With rVV10, we obtain for MnIrO4 (No. 10) (-2% biaxial strain parallel to (100)) a magnetic moment per atom of 0.37 Bohr magnetons per atom.
With r2SCAN+SOC, we obtain for Ag8Pb (No. 139) (remark: doubtful) a density of states N(E) averaged over approximately EF ± 0.2 eV of 0.229 states/eV per atom.